DFT results

DFT-LDA run on LiBaSb (P4/nmm) finished: theoretical band-gap energy = 0.24 eV